LaF3(0001), ligand transfer F* + SiCl3(CH3) → Cl* + SiFCl2(CH3), which hands Cl to a top La atom (originally bonded to 9 F), 1.33 nm² cell by HSE06-D3(BJ)//r2SCAN+rVV10 (remark: r2SCAN+rVV10 missed its lab check on barriers; other bonds change too) => activation barrier (from the start of the path) 0.22 eV, transition-state energy (relative to the separated reactants) -0.49 eV, reverse barrier (from the adsorbed products) 0.94 eV, overall barrier (largest rise from any state to a later one, desorption included) 0.77 eV
a-Si<sub>2</sub>N<sub>2</sub>O carrying 1.7 NH<sub>2</sub>, 3.4 OH and 3.4 NH groups per square nanometre, O atom (bonded to N of the surface; accepting an H bond from O) of reacted O3 (split into O2 (on Si) and H2NO (with NH2 from the slab, with no bond to the surface)), coverage 0.85 × 10¹⁴ cm⁻² by r2SCAN on r2SCAN+rVV10 geometries (remark: one small patch, and a learned potential made the glass; the surface is metastable, as it has a lower form; other products may be lower; less sure, as electrons probably drifted into a level that the hole pulls down) => Bader charge of O (with the core hole, counting its charge) -0.29 e, adsorbate's gain of Bader electrons with the core hole (which overstates the charge transfer) 0.56
amorphous In-Zn-O with In:Zn = 2:1, O atom (bonded to 4 In; 3.45 Å from the defect) at interstitial H (charge -1; as a hydroxyl; nearest metals Zn at 2.5 Å, In at 2.6 Å, In at 2.6 Å, Zn at 2.7 Å and In at 2.9 Å) by r²SCAN (remark: such values missed their lab check; a learned potential made the glass; it may ionize in a larger cell; metals trap two of the electrons, and in HSE06 such forms are almost never as stable as charge +1; includes a lasting rearrangement of the glass; the sign means little, as η is near 1) => quadrupole coupling C_Q of ¹⁷O -1.45 MHz, field-gradient asymmetry η 0.92
Sn-doped SrZrO<sub>3</sub> perovskite (6 Sn replacing Zr per 8 f.u.), one quasirandom cell at its zero-stress lattice parameters, P21/m space group, pseudocubic axes ordered a ≤ b ≤ c by GGA-PBEsol (remark: the same calculation in PBEsol on the r2SCAN+rVV10 structure missed its lab check) => optical permittivity along a 4.47, optical permittivity along b 4.43, optical permittivity along c 4.47
Al(C<sub>2</sub>H<sub>5</sub>)<sub>3</sub> adsorbate on the Al<sub>3</sub>Sc(111) slab with mixed Al–Sc termination and a pre-existing adlayer of 5.2 C<sub>2</sub>H<sub>5</sub> units per nm², simulation cell of 1.16 nm² in the surface plane by rev-vdW-DF2 (remark: this method missed its lab check on clean surfaces) => adsorption energy (negative if bound) -0.67 eV
fluorinated (-111)-oriented slab of monoclinic HfO<sub>2</sub> with 18.3 × 10¹⁴ fluorine atoms per cm², reaction Hf* + 4 F* + 4 Ga(NMe2)3(g) → Hf vacancy + Hf(NMe2)4(g) + 4 GaF(NMe2)2(g) at a top Hf atom (originally bonded to 6 F; already out on the surface, 6.3 Å from its lattice site), with surface reconstruction, 1.31 nm² surface cell by ωB97M-V//r2SCAN+rVV10 (remark: r2SCAN+rVV10 missed its lab check on which materials etch; the surface has many rebuilt forms, and lower ones may exist; the surface is metastable, as it has a lower form) => overall reaction energy per atom removed 4.52 eV
a-InGaZnO (In:Ga:Zn = 2:3:1), O atom (neighbours Ga at 1.84 Å (which has 4 O), In at 2.17 Å (5 O), In at 2.45 Å (5 O), In at 2.47 Å (6 O); 2.49 Å from the defect) at an O vacancy holding two H (charge 0; as two H on metals; the missing O was bonded to 1 In and 2 Ga; nearest metals Ga at 1.8 Å, In at 2.2 Å, Ga at 2.4 Å, Ga at 3.4 Å and Ga at 3.8 Å) by r2SCAN ΔSCF (remark: not checked against measurements; a learned potential made the glass) => core-level O 1s binding-energy shift (relative to its element's mean in the defect-free film) -0.40 eV
bare TiN(100), ordered monolayer of the carboxylic acid C19H38O2 (R-COOH → RCOO* + ½ H2, R = octadecyl), 3.2 molecules per nm², 2 per cell by optB88-vdW on rev-vdW-DF2 geometries (remark: not checked against measurements; noisy by about 0.05 eV) => work function of the uncoated surface 3.19 eV
outdiffusion of oxygen at the NiSi<sub>2</sub>(111) surface with Si termination, 3 O adatoms per cell (5.9 nm⁻²), the most weakly bound one resurfacing from its preferred site at most 2.58 Å deep to its preferred surface site while the rest remain adsorbed by BEEF-vdW on rescaled rev-vdW-DF2 geometries (remark: not checked against measurements; the layer reconstructs the surface, and other reconstructions may be lower; a whole plane shifted sideways, so it may depend on the slab's size; the saddle leads to a state with a displaced host atom; not the effective barrier, as the route passes a lower minimum that would trap the atom) => energy of the saddle point relative to the starting site (without zero-point energy) 0.13 eV
cubic yttrium sesquioxide in Ia-3, O interstitial complexed with Al replacing Y, defect charge +1, S = 1/2, Y position (6 × O, d<sub>avg</sub> = 2.28 Å), ~C1 point symmetry by r2SCAN on HSE06 geometries (remark: this charge is never the stable one) => net spin on all the Al atoms 0.00 electrons, net spin on all the O atoms 1.03 electrons, net spin on all the Y atoms -0.03 electrons
rearranged form of bare monoclinic HfO2(001), then modified (added HCl: 0.9 per nm²), recoil ejection of Hf from the surface, Hf kicked along the outward surface normal, bonded by 5 Hf-O and 1 Hf-Cl bonds, 1.97 Å beneath the topmost atom, 1.06 nm² supercell, T = 0 K by r2SCAN molecular dynamics (remark: not checked against measurements; it probably comes clear as an ion, and the cost of making it neutral is counted; may be off, as the trajectory didn't conserve energy well; it passes close to another atom) => threshold recoil energy (at which the Hf leaves as HfClO2) 17.1 eV
monoclinic P21/c HfO<sub>2</sub> co-doped with Sc (6.25%) and P (6.25%) on the cation sublattice, no applied stress, one SQS realization with cell contents Hf<sub>28</sub>Sc<sub>2</sub>P<sub>2</sub>O<sub>64</sub> by GGA-PBEsol => mean static permittivity (at fixed strain) 17.7, lowest principal static permittivity (at fixed strain) 15.0, middle principal static permittivity (at fixed strain) 17.3, highest principal static permittivity (at fixed strain) 21.0
S/Mo(110) at a coverage of 4.8 atoms/nm², recoil ejection of Mo from the surface, surface-normal outward recoil, E<sub>r</sub> = 7.765 eV, Mo with 10 Mo-Mo / 1 Mo-S bonds to the surface, 1.83 Å below the topmost atom, lateral cell 0.84 nm², 0 K, one trajectory by r2SCAN molecular dynamics => rise of the Mo (at 129.74 fs) 3.51 Å, rise of the Mo (at 163.71 fs) 4.02 Å, rise of the Mo (at 206.18 fs) 4.52 Å, rise of the Mo (at 261.39 fs) 5.02 Å, rise of the Mo (at 329.33 fs) 5.51 Å
wurtzite zinc monoxide in P6<sub>3</sub>mc, N replacing O complexed with Ag replacing Zn, charge 0, spin 1, about C1 symmetry, nucleus: O with 3 Zn at 1.94 to 1.95 Å and 1 Ag at 2.23 Å, 3.46 Å from the atom with the most spin by r2SCAN on HSE06 geometries (remark: the ground state is unsure) => quadrupole coupling eQVzz/h of ¹⁷O 0.85 MHz, net spin on the atom (in its Voronoi cell) 0.076 electrons
the aqueous cleavage of the Si-O bond of Si(OH)3-OSiH3 (a cluster model of SiO2) by H3PO4, 6 further explicit waters, etchant at 1 mol/L, associative path by r2SCAN-D4/SMD//B3LYP-D4 (remark: this method missed its lab check; the change with temperature is unreliable) => log10 of the Eyring rate per bond in s⁻¹ (80 °C, 1 mol/L of etchant) 1.3, log10 of the Eyring rate per bond in s⁻¹ (160 °C, 1 mol/L of etchant) 1.6
amorphous In-Ga-O with In:Ga = 1:1, O atom (neighbours Ga at 2.01 Å (which has 5 O), In at 2.16 Å (5 O), In at 2.24 Å (4 O), In at 2.34 Å (6 O); 2.62 Å from the defect) at an O vacancy (charge +2; the missing O was bonded to 2 In and 1 Ga; nearest metals In at 2.3 Å, In at 2.4 Å, Ga at 3.3 Å, In at 3.4 Å and In at 3.6 Å) by r²SCAN (remark: not checked against measurements; a learned potential made the glass; without the cell's charged background, about 0.2 eV higher per unit of positive charge; with the core hole its sign may differ) => initial-state O 1s binding-energy shift (relative to its element's mean in the defect-free film) 1.22 eV, initial-state O 1s binding-energy shift (relative to the same atom without the defect) 0.66 eV
reaction AlH3(N(CH3)3)* → AlH3* + N(CH3)3* on Al/Ni-terminated NiAl(110) precovered with 3.0 Me-amd per nm², 1.64 nm² cell, Me-amd: N,N'-dimethylacetamidinate by optB88-vdW//rev-vdW-DF2 (remark: the same calculation in rev-vdW-DF2 missed its lab check on clean surfaces' barriers; getting through the layer probably has a higher barrier) => activation barrier from the adsorbed reactant 0.93 eV, energy of the transition state relative to the gas-phase reactant 0.36 eV
diamond (carbon), S at a substitutional site complexed with B at a substitutional site, minimum-energy configuration at every charge state by r²SCAN => lowest principal value of the elastic dipole (positive if it expands the crystal) (charge -1, Fermi level at the valence band top) 4.5 eV, middle principal value of the elastic dipole (positive if it expands the crystal) (charge -1, Fermi level at the valence band top) 17.6 eV, highest principal value of the elastic dipole (positive if it expands the crystal) (charge -1, Fermi level at the valence band top) 66.1 eV
gas-phase oxygen transfer Cu(hfac) + N2O → CuO(hfac) + N2, hfac: hexafluoroacetylacetonate by ωB97M-V//ωB97X-D3(BJ) (remark: this method missed its lab check on activation energies; spin-contaminated; part of the path wasn't followed, so the barrier may be higher; a far lower saddle may exist) => activation enthalpy at 298 K (from separated reactants, singlet path) 93.6 kJ/mol
cubic niobium(III) nitride in Fm-3m, fully relaxed (110)[001] shear deformation by r²SCAN (remark: in r2SCAN the structure is unstable, or nearly so, even before it's strained) => strain normal to the plane (at 1.4% shear strain) 0.0 %, strain normal to the plane (at 3.5% shear strain) 0.0 %, strain normal to the plane (at 7% shear strain) 0.2 %, strain normal to the plane (at 10.5% shear strain) 0.5 %, strain normal to the plane (at 14% shear strain) 0.6 %, strain normal to the plane (at 14.9% shear strain) 0.7 %
the gas-phase protolysis RhF6 + HN(CH3)2 → Rh(N(CH3)2)F5 + HF by ωB97X-D3(BJ) => Rh-F distance (reacting bond in the first reactant) 1.81 Å, Rh-F Mayer bond order (reacting bond in the first reactant) 0.90, Hirshfeld charge on the Rh in the first reactant 1.05 e, H-N distance (reacting bond in the second reactant) 1.01 Å, H-N Mayer bond order (reacting bond in the second reactant) 0.98
S diffusion into the Si-terminated IrSi(011) surface, b < a < c setting, S coverage 1.3 nm⁻², lowest-energy site ≤ 2.15 Å deep → lowest-energy site 2.15–4.3 Å deep by BEEF-vdW + harmonic transition-state theory on rescaled rev-vdW-DF2 geometries and vibrations (remark: not checked against measurements; metastable, as a structure with a displaced host atom lies over 1 eV lower; a whole plane shifted sideways, so it may depend on the slab's size) => log10 of the rate constant in s⁻¹ (200 °C) -0.4, log10 of the rate constant in s⁻¹ (300 °C) 2.0, log10 of the rate constant in s⁻¹ (400 °C) 3.7
CH<sub>3</sub> on Ir(111) in the presence of preadsorbed Cp (1.9 × 10¹⁴ cm⁻²), simulation cell of 1.61 nm² in the surface plane by rev-vdW-DF2 (remark: this method missed its lab check on clean surfaces; the layer has a lower arrangement that the search missed) => adsorption energy (negative if bound) -2.15 eV
pristine am-Al<sub>2</sub>O<sub>3</sub> surface, surface Al atom (bonded to 3 O, and to C of the adsorbate; 0.1 Å below the adsorbate-free surface's top heavy atom) beside reacted InMe3 (split into C2H6In (on O) and CH3 (on Al)), coverage 0.90 × 10¹⁴ cm⁻² by PBEsol ΔSCF on r2SCAN+rVV10 geometries (remark: its lab check passed, but had no case like this; one small patch, and a learned potential made the glass; other products may be lower) => core-level Al 2p3/2 binding-energy shift (relative to the substrate's own line) -0.85 eV